Simulation summary

[ωB97X-D3(BJ)] exchange reaction Ir(CH2CHCH2)(CO)3(g) + AlH3(g) → IrH(CO)3(g) + AlH2(CH2CHCH2)(g): reacting Ir-C bond length in reactant 1 = 2.13 Å, Mayer bond order of the first reactant's reacting iridium–carbon bond = 1.79, Hirshfeld partial charge on the Ir atom of the first reactant = 0.07 e, reacting Al-H bond distance in reactant 2 = 1.59 Å, Mayer's bond order for the reacting aluminum-hydrogen bond in the second-listed reactant = 0.95, q(Al) (Hirshfeld, second reactant) = 0.49 e
[ωB97X-D3(BJ)] gas-phase protolysis Ir(EtCp)(chd) + HI → Ir(chd)I + EtCpH, EtCpH: 1-ethylcyclopentadiene, chd: 1,3-cyclohexadiene: reacting Ir-C bond length in reactant 1 = 2.19 Å, Mayer bond order of the first reactant's reacting iridium–carbon bond = 2.12, Hirshfeld partial charge on the Ir atom of the first reactant = 0.15 e, reacting H-I bond distance in reactant 2 = 1.61 Å, Mayer's bond order for the reacting hydrogen-iodine bond in the second-listed reactant = 0.99
[ωB97X-D3(BJ)] intermediate of the gas-phase silylation Ir(MeCp)(cod) + SiH4 → Ir(SiH3)(cod) + MeCpH, singlet, whose only reacting bonds are the old Ir-C and the new Ir-Si; MeCpH: 1-methylcyclopentadiene, cod: 1,5-cyclooctadiene: interatomic distance R(Ir-C) for the bond cleaved during the reaction = 2.18 Å, Ir-C Mayer bond order (bond broken by the reaction) = 1.13, interatomic distance R(H-Si) for the bond cleaved during the reaction = 2.37 Å, H-Si Mayer bond order (bond broken by the reaction) = 0.12, d(Ir–Si) for the bond formed by the reaction = 2.32 Å, MBO(Ir–Si) for the bond formed during the reaction = 1.02
[ωB97X-D3(BJ)] reactant complex of the gas-phase ligand exchange Ir(EtCp)(chd) + AlCl3 → Ir(chd)Cl + Al(EtCp)Cl2, singlet; chd: 1,3-cyclohexadiene: interatomic distance R(Ir-C) for the bond cleaved during the reaction = 2.21 Å, Ir-C Mayer bond order (bond broken by the reaction) = 1.90, interatomic distance R(Al-Cl) for the bond cleaved during the reaction = 2.10 Å, Al-Cl Mayer bond order (bond broken by the reaction) = 1.16, d(Ir–Cl) for the bond formed by the reaction = 5.09 Å, MBO(Ir–Cl) for the bond formed during the reaction = 0.00